Simulation summary

We ran TASK on a polar-face SiO2/4H-SiC structure with one Si atom near the interface replaced by N (0.6 Å from the SiO2/4H-SiC(000-1) interface (C face, interface 2), on the SiC side, site bonded to 4 C) (remark: one site in one model; includes a wider rearrangement of the stack; its depth differs with its charge; the same calculation in HSE06 missed its lab check) and found that its Hubbard U of the defect level, U_eff, with q = +2 as the middle charge state is 0.37 eV and its Hubbard U of the defect level, U_eff, with q = +1 as the middle charge state is 3.02 eV.
When V_Ga near the interface of an Al2O3 layer on the As-terminated In0.5Ga0.5As(001) surface (IF 1, upper As-terminated (001) In0.5Ga0.5As face against Al2O3, depth 8.3 Å in In0.5Ga0.5As, NN: 4 As) is calculated with TASK (remark: one site in one model; the defect moves or rebonds away from this site; not converged with the cell's size; a broken-symmetry spin state; the same calculation in HSE06 missed its lab check), the Hubbard U of the defect level, U_eff, with q = 0 as the middle charge state is -0.32 eV and the Hubbard U of the defect level, U_eff, with q = -1 as the middle charge state is -0.36 eV.
We ran DFT-HSE06 on a Ga vacancy near the interface of Si3N4 on the polar faces of Al0.25Ga0.75N (0.7 Å into the Al0.25Ga0.75N from interface 1, the metal face, (0001), of Al0.25Ga0.75N against Si3N4, at a site bonded to 4 N) (remark: one site in one model; this method missed its lab check) and found that its Hubbard U of the defect level, U_eff, with q = -1 as the middle charge state is 0.61 eV and its Hubbard U of the defect level, U_eff, with q = -2 as the middle charge state is 0.55 eV.
We ran DFT-HSE06 on N on O's site in amorphous Ga-Zn oxide (Ga:Zn = 1:2) (at an O site originally bonded to Ga at 1.89 Å, Ga at 1.95 Å, Zn at 2.09 Å, Zn at 2.15 Å) (remark: a learned potential made the glass; not checked against measurements, and a related check on crystals missed; a single hole may be bound too weakly; one site in one model; may include the glass's own relaxation) and found that its effective U parameter (correlation energy) is -0.59 eV.
We ran DD-PBE0 on an interstitial O2 molecule in amorphous In-Ga-Zn oxide (In:Ga:Zn = 1:1:2) (at a site beside a void where it rests at charge 0 as a triplet O2 molecule, with O bonded to Zn at 2.38 Å, Zn at 2.41 Å, and O bonded to no metal) (remark: a learned potential made the glass; not checked against measurements, and a related check on crystals missed; one site in one model) and found that its effective U parameter (correlation energy) is -0.11 eV.
We ran HSE06 (relaxed in HSE06) on interstitial oxygen in amorphous indium gallium zinc oxide (In:Ga:Zn = 2:3:1) (where the defect of charge 0 is a peroxide species, first O coordinated to Ga at 2.09 Å and In at 2.26 and 2.42 Å, second to In at 2.18 and 2.28 Å) (remark: a learned potential made the glass; not checked against measurements, and a related check on crystals missed; one site in one model; includes a lasting rearrangement of the glass; a lower form of another sort isn't counted) and found that its effective U parameter (correlation energy) is -0.98 eV.
When N substituting for O near the SiO2/Al0.25Ga0.75N interfaces on both polar faces (interface 2 between Al0.25Ga0.75N (N face, (000-1)) and amorphous SiO2, 2.5 Å into the SiO2, 2 Si nearest neighbours) is calculated with DFT-HSE06 (remark: one site in one model; includes a wider rearrangement of the stack; not converged with the cell's size; this method missed its lab check), the Hubbard U of the defect level, U_eff, with q = +2 as the middle charge state is 0.46 eV and the Hubbard U of the defect level, U_eff, with q = +1 as the middle charge state is 0.47 eV.
When an interface-adjacent H interstitial in the Si3N4/GaN(1-100) heterostructure (d = 2.2 Å from interface 2 into GaN, 1 N bond(s) for q = +1, 3 Ga bond(s) for q = -1) is calculated with HISS (remark: one site in one model; its rebonding leaves an atom further out short of a bond; the defect moves or rebonds away from this site; the H stays a proton, with its electrons on the stack's own atoms; the same calculation in HSE06 missed its lab check), the Hubbard U of the defect level, U_eff, with q = 0 as the middle charge state is -0.38 eV.
We ran TASK on interstitial O near the interface of SiO2 on Si3N4 (1.5 Å into the amorphous Si3N4 from interface 2, bonded to 3 Si at charge +2, bonded to 2 Si at charge -2) (remark: one site in one model; includes a wider rearrangement of the stack; the defect moves or rebonds away from this site; the same calculation in HSE06 missed its lab check) and found that its Hubbard U of the defect level, U_eff, with q = +1 as the middle charge state is 0.37 eV.
We ran HISS on a near-interface V_Ga at Al2O3/Ga-terminated GaAs(001) (GaAs side of interface 1 (upper cation-terminated (001) face, against Al2O3), 0.1 Å deep, coordinated by 2 As + 3 O) (remark: one site in one model; includes a wider rearrangement of the stack; the defect moves or rebonds away from this site; not converged with the cell's size; the same calculation in HSE06 missed its lab check) and found that its Hubbard U of the defect level, U_eff, with q = 0 as the middle charge state is -0.09 eV.
When V_Ga near the HfO2/GaAs(110) interface (7.1 Å deep in GaAs at the lower interface 2, GaAs(110)/HfO2, 4 As neighbours) is calculated with TASK (remark: one site in one model; the same calculation in HSE06 missed its lab check), the Hubbard U of the defect level, U_eff, with q = -2 as the middle charge state is 0.31 eV.
We ran DD-PBE0 on interstitial O in amorphous In-Ga-Zn oxide (In:Ga:Zn = 2:1:2) (at a site where it rests at charge 0 as a peroxide ion, with O bonded to Zn at 1.99 Å, Zn at 2.05 Å, and O bonded to Ga at 2.10 Å, In at 2.24 Å, Zn at 2.25 Å) (remark: a learned potential made the glass; not checked against measurements, and a related check on crystals missed; a single hole may be bound too weakly; one site in one model) and found that its effective U parameter (correlation energy) is -1.44 eV.
When N replacing O near the interface of an amorphous SiO2 layer on amorphous InGaZnO4 (d = 6.5 Å from interface 1 into a-InGaZnO4, first shell 1 Ga / 1 In / 1 Zn) is calculated with HISS (remark: one site in one model; includes a wider rearrangement of the stack; not converged with the cell's size; an unsure charge correction; its depth differs with its charge; the same calculation in HSE06 missed its lab check), the Hubbard U of the defect level, U_eff, with q = +2 as the middle charge state is 0.22 eV.
We ran HISS on missing N atom near the interface of an Al2O3 film on Al0.25Ga0.75N(0001) (0.9 Å into the Al0.25Ga0.75N from interface 2 (N-face (000-1) Al0.25Ga0.75N against Al2O3), site bonded to 1 Al + 3 Ga) (remark: one site in one model; the same calculation in HSE06 missed its lab check) and found that its Hubbard U of the defect level, U_eff, with q = +1 as the middle charge state is 2.72 eV and its Hubbard U of the defect level, U_eff, with q = 0 as the middle charge state is 0.41 eV.
We ran HISS on interstitial O near the interface of amorphous HfO2 on amorphous InGaZnO4 (0.7 Å into the amorphous InGaZnO4 from interface 1, bonded to 1 In + 1 O at charge +1, bonded to 1 Ga + 1 In + 1 Zn at charge -2) (remark: one site in one model; the defect moves or rebonds away from this site; its depth differs with its charge; the same calculation in HSE06 missed its lab check) and found that its Hubbard U of the defect level, U_eff, with q = 0 as the middle charge state is 1.34 eV.
We ran DFT-r2SCAN on a Si vacancy near the interface of Si4O5N2 on Si(001) (0.6 Å into the Si from interface 2, at a site bonded to 2 O + 2 Si) (remark: one site in one model; includes a wider rearrangement of the stack; the carrier is trapped on other atoms nearby; its rebonding leaves an atom further out short of a bond; the same calculation in HSE06 missed its lab check) and found that its Hubbard U of the defect level, U_eff, with q = +1 as the middle charge state is -0.55 eV.